Relaxed structures from a DFT study of F on N's site at the threading screw (c-type) dislocation in GaN (P63mc)

They can include metastable forms and reference structures, such as a clean host or a free molecule. Learned potentials proposed many of the starting structures, and made any amorphous part.

The defect in the dipole's cell (FGa336N335), relaxed in r2SCAN:
672
Lattice="17.5781 -19.2567 2.5678 20.6375 19.2567 -2.5087 0 0 10.3674" pbc="T T T"
N 15.413 13.265 -1.353
N 16.975 10.524 -1.323
N 23.314 10.564 -1.313
N 24.902 13.324 -1.297
N 20.143 10.549 -1.24
N 18.564 13.302 -1.17
N 21.732 13.32 -1.157
N 23.309 16.088 -0.988
Ga 13.746 8.698 -0.898
Ga 26.521 8.724 -0.914
N 20.144 16.075 -0.933
Ga 15.358 11.431 -0.769
Ga 15.337 5.951 -0.653
Ga 24.904 6 -0.718
Ga 16.941 8.697 -0.673
Ga 23.324 8.731 -0.684
Ga 24.928 11.472 -0.743
Ga 20.132 8.716 -0.6
Ga 18.542 11.453 -0.604
Ga 21.734 11.469 -0.597
Ga 18.533 5.963 -0.513
Ga 21.722 5.98 -0.532
Ga 16.957 14.191 -0.537
Ga 23.331 14.218 -0.509
Ga 23.307 3.246 -0.381
Ga 20.141 14.207 -0.446
Ga 16.941 3.214 -0.331
Ga 20.129 3.226 -0.294
N 4.259 3.245 -0.25
Ga 18.552 16.95 -0.22
Ga 21.725 16.962 -0.216
Ga 12.194 0.462 0.018
Ga 15.374 0.466 -0.013
Ga 18.553 0.47 -0.006
Ga 21.726 0.484 -0.009
N 32.844 3.241 -0.011
N 7.5 3.235 0.06
N 9.267 0.389 0.232
Ga 2.645 2.29 0.233
Ga 23.382 -2.259 0.379
Ga 5.835 2.288 0.354
Ga 34.483 2.271 0.384
N 31.224 5.942 0.449
Ga 13.819 -2.287 0.475
N 9.053 5.956 0.51
N 28.293 -3.187 0.584
Ga 26.613 -2.227 0.631
Ga 31.304 2.27 0.648
N 29.556 3.151 0.593
N 10.617 8.71 0.713
N 29.654 8.719 0.71
Ga 24.985 -5.008 0.796
N 8.95 -3.152 0.769
N 10.739 3.219 0.812
Ga 32.885 5.02 0.834
N 29.801 -5.961 0.863
N 7.433 -5.932 0.908
Ga 12.24 -5.029 0.898
Ga 10.633 -2.247 0.932
Ga 9.052 2.388 0.875
Ga 7.395 5.035 0.877
N 28.057 5.951 0.884
N 12.217 5.951 0.981
N 26.484 8.724 1.043
Ga 10.649 -7.779 1.126
Ga 26.566 -7.778 1.102
N 13.788 8.703 1.057
Ga 28.151 -5.018 1.241
N 31.493 -3.267 1.218
N 24.881 5.965 1.238
Ga 8.984 7.783 1.162
N 15.39 11.44 1.185
N 24.901 11.492 1.213
N 5.822 -3.169 1.312
N 26.441 3.196 1.258
Ga 29.7 4.998 1.269
N 15.364 5.925 1.304
N 16.959 8.689 1.281
N 23.306 8.725 1.27
N 18.552 11.464 1.35
Ga 9.064 -4.991 1.353
N 13.791 3.141 1.439
Ga 10.58 5.028 1.398
N 18.54 5.937 1.441
N 21.715 5.952 1.423
N 20.132 8.709 1.353
N 21.724 11.481 1.356
N 16.976 14.219 1.417
N 23.313 14.25 1.447
Ga 7.479 -7.778 1.482
Ga 29.739 -7.796 1.482
Ga 28.113 7.791 1.513
N 20.14 14.235 1.508
N 34.571 -3.197 1.558
N 16.957 3.17 1.626
N 23.298 3.188 1.575
Ga 12.159 7.791 1.552
Ga 31.372 -5.095 1.748
Ga 29.862 -2.408 1.693
N 7.169 -0.374 1.661
F 27.555 0.484 1.743
N 20.129 3.185 1.662
Ga 13.752 10.54 1.675
Ga 26.524 10.559 1.698
N 18.548 16.989 1.735
N 21.719 17 1.739
Ga 5.881 -5.036 1.778
N 4.182 -0.393 1.807
Ga 28.072 2.357 1.752
Ga 26.506 5.071 1.762
Ga 24.922 7.815 1.821
Ga 7.402 -2.255 1.885
N 30.06 -0.498 1.856
N 1.061 -0.413 1.859
N 33.087 -0.431 1.878
N 36.148 -0.422 1.932
N 15.397 0.396 1.942
N 18.556 0.421 1.949
N 21.707 0.43 1.946
N 24.84 0.397 1.91
Ga 13.744 5.031 1.874
Ga 15.341 7.786 1.85
Ga 16.95 10.528 1.911
Ga 23.332 10.561 1.917
Ga 15.369 13.255 1.885
Ga 24.932 13.314 1.931
N 12.243 0.293 1.973
Ga 18.539 7.793 1.998
Ga 21.732 7.808 1.987
Ga 20.139 10.548 1.991
Ga 12.221 2.222 2.054
Ga 16.939 5.045 2.096
Ga 20.131 5.056 2.149
Ga 23.321 5.064 2.05
Ga 18.545 13.287 2.062
Ga 21.737 13.302 2.074
Ga 4.261 -2.282 2.188
Ga 32.962 -2.326 2.206
Ga 24.892 2.305 2.221
N 2.634 2.353 2.19
Ga 23.328 16.055 2.24
N 15.42 -16.021 2.304
N 18.626 -16.019 2.251
N 17.002 -2.339 2.271
N 20.187 -2.329 2.253
N 23.377 -2.331 2.339
Ga 8.808 0.345 2.307
Ga 15.367 2.289 2.314
N 34.477 2.333 2.346
N 5.814 2.382 2.304
Ga 20.132 16.041 2.296
N 13.828 -2.363 2.426
Ga 18.543 2.302 2.386
Ga 21.72 2.313 2.371
N 17.01 -13.287 2.498
N 20.218 -13.282 2.51
N 18.604 -5.075 2.48
N 21.8 -5.07 2.535
N 13.799 -13.288 2.64
N 18.609 -10.549 2.603
N 17.007 -7.817 2.624
N 20.208 -7.81 2.617
N 15.411 -5.086 2.576
N 26.595 -2.345 2.603
Ga 2.625 0.463 2.594
Ga 5.728 0.475 2.585
Ga 31.565 0.461 2.638
N 31.283 2.368 2.601
N 23.429 -13.284 2.695
N 15.404 -10.555 2.675
N 21.816 -10.545 2.687
Ga 13.834 -0.462 2.748
Ga 16.982 -0.456 2.692
Ga 20.135 -0.448 2.69
Ga 23.261 -0.439 2.709
Ga 34.587 0.435 2.716
Ga 37.704 0.453 2.677
Ga 17.033 -16.971 2.804
N 13.808 -7.824 2.785
N 23.409 -7.803 2.764
N 24.997 -5.067 2.751
Ga 26.249 -0.513 2.841
N 8.967 2.272 2.83
N 7.425 5.065 2.831
N 32.858 5.064 2.791
N 12.196 -10.55 2.894
N 25.016 -10.546 2.927
N 12.227 -5.097 2.851
N 10.676 -2.424 2.892
Ga 18.597 -3.207 2.971
Ga 21.772 -3.2 3.012
Ga 4.212 3.216 2.977
Ga 15.426 -14.225 3.118
Ga 18.614 -14.22 3.058
Ga 21.798 -14.217 3.149
N 10.607 -7.78 3.084
N 26.598 -7.797 3.06
Ga 15.432 -3.216 3.059
Ga 10.714 -0.538 3.105
N 9.031 7.774 3.12
Ga 17.017 -11.473 3.232
Ga 20.203 -11.465 3.24
Ga 17.019 -5.967 3.198
Ga 20.197 -5.957 3.182
N 28.182 -5.066 3.196
Ga 24.954 -3.197 3.191
Ga 32.895 3.18 3.22
N 29.646 5.003 3.225
Ga 15.427 -8.726 3.333
Ga 18.609 -8.716 3.254
Ga 21.792 -8.709 3.328
Ga 23.376 -5.95 3.32
N 9.009 -4.997 3.314
Ga 7.381 3.184 3.273
Ga 13.829 -11.475 3.375
Ga 23.385 -11.465 3.409
N 7.434 -7.762 3.44
N 29.781 -7.794 3.439
Ga 13.847 -5.983 3.374
Ga 12.296 -3.247 3.357
N 10.625 4.976 3.36
N 12.2 7.76 3.51
N 28.07 7.778 3.47
Ga 12.235 -8.717 3.556
Ga 24.971 -8.71 3.554
Ga 26.545 -5.958 3.644
N 29.877 -2.552 3.596
N 13.783 10.541 3.631
Ga 10.646 -11.484 3.658
Ga 10.652 -5.943 3.715
N 31.412 -5.093 3.702
N 5.847 -4.984 3.737
N 27.982 2.259 3.671
N 26.454 5.043 3.712
Ga 8.979 5.932 3.735
Ga 31.295 5.927 3.668
N 26.489 10.555 3.654
Ga 28.15 -3.251 3.799
N 7.431 -2.173 3.845
Ga 29.689 3.159 3.801
N 13.789 4.99 3.831
N 15.37 7.771 3.806
N 24.891 7.802 3.775
N 15.367 13.318 3.838
Ga 9.062 -8.707 3.883
Ga 28.146 -8.71 3.896
Ga 29.744 -0.671 3.926
N 21.719 7.798 3.94
Ga 10.57 8.709 3.941
Ga 29.703 8.705 3.937
N 16.959 10.544 3.864
N 20.135 10.556 3.945
N 23.312 10.563 3.871
N 24.899 13.324 3.887
Ga 9.079 -3.171 3.975
N 12.236 2.178 4
Ga 10.562 3.141 4.004
N 16.957 5.016 4.05
N 23.294 5.041 4.003
N 18.546 7.785 3.951
N 18.543 13.32 4.016
N 21.723 13.325 4.028
Ga 29.74 -5.965 4.085
Ga 7.479 -5.938 4.136
N 4.26 -2.234 4.145
N 20.128 5.03 4.102
Ga 28.115 5.946 4.111
N 32.962 -2.292 4.161
N 24.853 2.275 4.171
Ga 12.149 5.938 4.208
N 23.297 16.091 4.197
N 15.372 2.248 4.268
N 18.544 2.266 4.34
N 21.709 2.276 4.325
Ga 13.745 8.708 4.285
Ga 26.524 8.716 4.27
N 20.117 16.086 4.252
Ga 15.34 11.464 4.413
Ga 24.928 11.47 4.441
Ga 31.364 -3.307 4.502
Ga 5.9 -3.18 4.538
N 2.654 0.503 4.546
N 5.855 0.538 4.517
Ga 26.498 3.245 4.468
Ga 15.336 5.955 4.531
Ga 24.914 5.986 4.468
Ga 16.935 8.71 4.51
Ga 23.326 8.727 4.5
N 16.96 -0.494 4.647
N 20.13 -0.485 4.644
N 31.322 0.388 4.587
N 37.684 0.489 4.632
Ga 20.13 8.721 4.583
Ga 18.534 11.465 4.579
Ga 21.731 11.471 4.586
Ga 16.932 14.219 4.645
N 13.767 -0.512 4.704
N 23.274 -0.48 4.663
N 26.343 -0.473 4.737
N 34.501 0.467 4.671
Ga 13.735 3.203 4.662
Ga 18.531 5.968 4.67
Ga 21.722 5.981 4.652
Ga 20.129 14.215 4.737
Ga 23.325 14.219 4.675
N 17.028 -16.917 4.762
Ga 34.522 -3.232 4.781
Ga 28 0.474 4.8
Ga 23.31 3.248 4.8
N 18.585 -3.231 4.926
Ga 7.509 -0.405 4.901
N 4.256 3.245 4.935
Ga 16.94 3.217 4.853
Ga 20.127 3.229 4.891
N 18.613 -14.172 5.013
N 15.383 -3.238 5.016
N 21.785 -3.226 4.968
Ga 4.266 -0.45 5.042
Ga 18.517 16.96 4.968
Ga 21.709 16.964 4.967
N 15.414 -14.18 5.074
N 21.808 -14.162 5.102
N 20.205 -5.966 5.136
Ga 1.068 -0.462 5.091
Ga 32.88 -0.511 5.124
N 10.463 -0.409 5.085
N 17.009 -11.443 5.186
N 20.212 -11.435 5.194
N 18.608 -8.705 5.207
N 16.999 -5.972 5.152
N 24.989 -3.223 5.15
Ga 36.097 -0.48 5.171
Ga 12.192 0.462 5.202
Ga 15.37 0.468 5.171
Ga 18.544 0.472 5.18
Ga 21.702 0.486 5.183
Ga 24.819 0.537 5.167
N 7.499 3.236 5.245
N 32.798 3.182 5.182
N 13.805 -11.45 5.33
N 15.402 -8.711 5.288
N 21.814 -8.702 5.282
N 13.791 -5.971 5.331
N 23.412 -5.962 5.278
N 12.162 -3.213 5.32
N 23.414 -11.442 5.363
N 9.264 0.389 5.417
Ga 2.64 2.29 5.418
Ga 15.437 -16.057 5.531
Ga 18.617 -16.047 5.48
N 12.197 -8.712 5.513
N 25.017 -8.707 5.511
Ga 16.994 -2.287 5.5
Ga 20.175 -2.281 5.483
Ga 5.833 2.289 5.538
N 10.608 -11.477 5.614
N 26.618 -5.941 5.604
Ga 23.357 -2.265 5.563
Ga 34.461 2.254 5.567
N 31.23 5.952 5.626
Ga 17.018 -13.303 5.728
Ga 20.2 -13.293 5.74
N 10.589 -5.944 5.675
Ga 18.601 -5.039 5.711
N 28.227 -3.144 5.746
Ga 13.817 -2.287 5.659
N 9.053 5.96 5.694
Ga 18.607 -10.546 5.834
N 9.019 -8.711 5.839
Ga 20.2 -7.789 5.848
Ga 15.418 -5.044 5.807
Ga 21.787 -5.031 5.766
Ga 26.529 -2.268 5.832
Ga 31.249 2.151 5.819
N 29.596 3.186 5.754
Ga 13.837 -13.31 5.871
Ga 23.381 -13.296 5.922
Ga 15.423 -10.553 5.906
Ga 21.794 -10.54 5.917
N 28.194 -8.717 5.853
Ga 17.014 -7.796 5.855
N 10.619 8.72 5.897
N 29.656 8.719 5.894
Ga 13.829 -7.8 6.015
Ga 23.386 -7.784 5.995
N 29.777 -5.937 6.043
Ga 24.967 -5.018 5.99
N 8.948 -3.153 5.954
N 10.739 3.22 5.996
Ga 32.865 4.99 6.014
Ga 12.237 -10.557 6.12
N 7.431 -5.934 6.093
Ga 12.239 -5.03 6.082
Ga 10.631 -2.248 6.116
Ga 9.051 2.388 6.059
Ga 7.396 5.038 6.061
N 28.067 5.949 6.067
Ga 24.979 -10.545 6.156
N 12.217 5.954 6.165
N 13.788 8.709 6.24
N 26.486 8.723 6.225
Ga 10.648 -7.781 6.31
Ga 26.567 -7.769 6.291
Ga 8.986 7.789 6.346
Ga 28.148 -4.963 6.429
N 26.463 3.186 6.419
Ga 29.719 5 6.446
N 24.89 5.961 6.421
N 15.385 11.459 6.366
N 24.902 11.491 6.396
Ga 9.062 -4.992 6.537
N 5.817 -3.169 6.497
N 31.326 -3.132 6.451
N 15.364 5.927 6.487
N 16.957 8.695 6.464
N 20.132 8.709 6.536
N 23.308 8.722 6.453
N 18.552 11.467 6.532
N 21.725 11.48 6.539
N 13.793 3.142 6.623
Ga 10.58 5.03 6.582
N 18.541 5.938 6.625
N 21.717 5.952 6.606
N 16.981 14.232 6.598
N 23.315 14.249 6.63
Ga 7.479 -7.78 6.666
Ga 29.733 -7.775 6.664
N 34.509 -3.16 6.739
Ga 12.16 7.795 6.735
Ga 28.115 7.789 6.694
N 20.144 14.235 6.69
N 7.164 -0.375 6.845
N 28.233 0.378 6.813
N 16.96 3.169 6.809
N 20.137 3.183 6.846
N 23.312 3.189 6.757
Ga 31.313 -5.018 6.929
Ga 29.736 -2.093 6.878
Ga 28.124 2.329 6.857
Ga 26.519 5.056 6.935
Ga 13.754 10.547 6.858
Ga 26.525 10.557 6.881
N 18.57 16.996 6.92
N 21.729 17.001 6.921
Ga 5.879 -5.036 6.962
N 1.028 -0.41 7.045
N 4.17 -0.392 6.991
N 29.559 -0.196 7.016
Ga 15.341 7.789 7.034
Ga 24.926 7.812 7.003
Ga 7.398 -2.256 7.069
N 32.809 -0.354 7.1
N 36.061 -0.41 7.124
N 15.401 0.396 7.127
N 18.569 0.42 7.135
N 21.743 0.428 7.138
N 24.915 0.432 7.111
Ga 13.745 5.032 7.057
Ga 16.947 10.535 7.092
Ga 23.334 10.559 7.1
Ga 15.367 13.277 7.062
Ga 24.934 13.313 7.114
N 12.245 0.293 7.157
Ga 12.223 2.222 7.238
Ga 23.326 5.065 7.233
Ga 18.538 7.795 7.18
Ga 21.732 7.808 7.171
Ga 20.139 10.548 7.174
Ga 18.548 13.288 7.244
Ga 16.94 5.045 7.279
Ga 20.134 5.055 7.332
Ga 21.739 13.3 7.256
N 18.618 -16.022 7.436
Ga 4.254 -2.282 7.372
N 20.194 -2.328 7.438
Ga 32.899 -2.267 7.392
Ga 24.924 2.333 7.413
N 2.625 2.352 7.373
Ga 23.335 16.054 7.423
N 15.403 -16.034 7.488
N 17.006 -2.339 7.455
N 23.395 -2.321 7.521
Ga 8.805 0.343 7.49
Ga 15.37 2.29 7.498
N 34.438 2.348 7.523
N 5.809 2.381 7.487
Ga 20.146 16.04 7.479
N 13.83 -2.363 7.61
Ga 18.549 2.302 7.57
Ga 21.734 2.313 7.554
N 17.004 -13.292 7.683
N 20.216 -13.282 7.695
N 18.606 -5.074 7.665
N 21.807 -5.063 7.721
N 13.787 -13.306 7.827
N 18.609 -10.55 7.788
N 17.007 -7.818 7.809
N 20.211 -7.807 7.802
N 15.413 -5.085 7.76
N 26.613 -2.329 7.795
Ga 26.505 -0.437 7.841
Ga 2.607 0.463 7.776
Ga 5.721 0.474 7.768
N 31.197 2.389 7.82
N 23.43 -13.28 7.88
N 15.4 -10.561 7.86
N 21.817 -10.541 7.872
N 25.008 -5.038 7.946
Ga 13.836 -0.461 7.931
Ga 16.989 -0.455 7.876
Ga 20.158 -0.446 7.874
Ga 23.33 -0.432 7.898
Ga 34.454 0.448 7.872
Ga 37.657 0.454 7.857
Ga 17.022 -16.975 7.989
N 13.809 -7.824 7.968
N 23.414 -7.793 7.95
N 12.229 -5.097 8.034
Ga 31.182 0.47 7.966
N 8.964 2.27 8.013
N 7.423 5.064 8.014
N 32.842 5.063 7.968
N 12.198 -10.549 8.076
N 25.021 -10.534 8.112
N 10.677 -2.424 8.075
Ga 18.611 -14.221 8.243
N 26.611 -7.765 8.247
Ga 15.435 -3.215 8.243
Ga 18.603 -3.205 8.155
Ga 21.789 -3.19 8.195
Ga 4.206 3.215 8.16
Ga 15.419 -14.235 8.304
Ga 21.798 -14.216 8.333
N 10.608 -7.781 8.267
Ga 10.714 -0.538 8.287
N 9.031 7.773 8.303
Ga 17.016 -11.476 8.416
Ga 20.203 -11.464 8.424
Ga 18.611 -8.715 8.438
Ga 17.021 -5.967 8.382
Ga 20.202 -5.953 8.365
N 28.23 -4.986 8.393
Ga 24.992 -3.157 8.39
Ga 32.852 3.174 8.393
N 29.638 5.042 8.414
Ga 15.426 -8.729 8.517
Ga 21.797 -8.703 8.512
Ga 23.389 -5.937 8.505
N 9.011 -4.998 8.498
Ga 12.298 -3.247 8.54
Ga 7.379 3.182 8.456
N 10.624 4.974 8.543
Ga 13.824 -11.485 8.558
Ga 23.388 -11.459 8.592
N 7.434 -7.762 8.623
N 29.786 -7.774 8.622
Ga 13.848 -5.983 8.558
Ga 12.237 -8.717 8.74
Ga 24.982 -8.693 8.736
N 12.2 7.756 8.693
N 28.067 7.793 8.652
Ga 10.65 -11.483 8.84
Ga 26.578 -5.911 8.818
N 27.934 2.388 8.798
N 13.791 10.527 8.814
N 26.489 10.56 8.837
Ga 10.654 -5.943 8.899
N 5.849 -4.985 8.92
N 31.41 -5.035 8.876
N 29.96 -2.181 8.921
N 26.443 5.069 8.892
Ga 8.978 5.93 8.918
Ga 31.295 5.939 8.854
Ga 28.303 -3.153 8.994
N 7.434 -2.174 9.028
Ga 29.665 3.212 8.978
N 13.789 4.988 9.014
N 15.373 7.764 8.989
N 24.888 7.812 8.957
Ga 9.063 -8.707 9.066
Ga 28.152 -8.697 9.079
N 18.551 7.777 9.133
N 21.721 7.795 9.124
Ga 10.57 8.703 9.124
Ga 29.703 8.711 9.12
Ga 9.081 -3.172 9.157
N 12.236 2.177 9.183
Ga 10.562 3.14 9.187
N 16.958 5.013 9.234
N 23.292 5.041 9.187
Ga 7.48 -5.939 9.319
Ga 29.758 -5.946 9.273
N 4.265 -2.234 9.327
N 33.026 -2.241 9.339
N 20.129 5.027 9.285
Ga 28.105 5.968 9.292
N 24.858 2.289 9.365
Ga 12.149 5.935 9.392
N 15.373 2.247 9.452
N 18.545 2.264 9.524
N 21.711 2.275 9.507
Ga 31.4 -3.237 9.647
Ga 28.057 0.66 9.632
Ga 5.903 -3.181 9.721
N 2.665 0.504 9.727
N 5.86 0.538 9.699
Ga 26.468 3.295 9.671
N 16.965 -0.494 9.83
N 20.146 -0.484 9.827
N 23.315 -0.475 9.846
N 26.487 -0.406 9.827
N 34.572 0.511 9.818
N 37.711 0.498 9.808
Ga 13.735 3.202 9.846
N 17.008 -16.916 9.944
N 13.77 -0.512 9.887
N 31.481 0.545 9.903
Ga 34.548 -3.228 9.97
N 18.592 -3.229 10.11
Ga 7.513 -0.404 10.083
N 18.608 -14.174 10.196
N 15.386 -3.237 10.199
N 21.804 -3.219 10.152
Ga 4.272 -0.45 10.224
N 15.407 -14.184 10.258
N 21.805 -14.163 10.286
N 17.001 -5.971 10.335
N 20.21 -5.963 10.32
Ga 1.083 -0.461 10.271
Ga 29.926 -0.462 10.276
Ga 33.014 -0.487 10.3
Ga 36.133 -0.469 10.342
N 10.465 -0.409 10.268
Ga 24.902 0.509 10.303
N 17.007 -11.445 10.369
N 20.211 -11.435 10.377
N 18.609 -8.704 10.391
N 25.041 -3.188 10.352
N 13.803 -11.452 10.513
N 23.413 -11.443 10.546
N 15.403 -8.712 10.471
N 21.817 -8.698 10.466
N 13.793 -5.97 10.514
N 23.424 -5.952 10.462
N 12.164 -3.212 10.504
Ga 15.414 -16.064 10.715
Ga 18.605 -16.05 10.663
N 12.198 -8.71 10.696
N 25.018 -8.709 10.692
Ga 16.998 -2.287 10.683
Ga 20.186 -2.28 10.664
N 10.609 -11.468 10.798
N 26.626 -5.95 10.776
Ga 17.013 -13.305 10.911
Ga 20.197 -13.294 10.923
N 10.59 -5.943 10.858
Ga 18.604 -5.038 10.894
Ga 21.794 -5.027 10.948
Ga 13.827 -13.315 11.049
Ga 18.607 -10.546 11.017
N 9.021 -8.707 11.023
N 28.197 -8.722 11.036
Ga 17.015 -7.796 11.038
Ga 20.202 -7.787 11.031
Ga 15.42 -5.044 10.99
Ga 23.379 -13.297 11.105
Ga 15.421 -10.555 11.088
Ga 21.794 -10.539 11.1
Ga 13.83 -7.799 11.198
Ga 23.39 -7.78 11.177
Ga 12.238 -10.554 11.304
Ga 24.978 -10.547 11.338
